Computed values

| Compound | Case | Functional | Remark | Transition level above valence band of amorphous InGaZnO4 (+1/0) [eV] |
|---|---|---|---|---|
| oxygen vacancy near the a-SiO2/a-InGaZnO4 interface (model 2) | 0.5 Å deep in a-InGaZnO4, measured from interface 2 | HSE06 | one site in one model; a metastable level; the glass itself may hold the carrier; this method missed its lab check | 1.79 |